| formula | symmetry | system | observed | method | E_vac − E_CBM [eV] |
|---|---|---|---|---|---|
| beta-silicon nitride | - | (0001) slab, thickness t = 4.4 Å | Si3N4 (amorphous): electron affinity = 2.1 eV | DFT-PBE | 4.6 |
| chalcopyrite GaP0.5As0.5 | I-42d | (110) slab, thickness t = 5.9 Å | - | DFT-r2SCAN | 4.9 |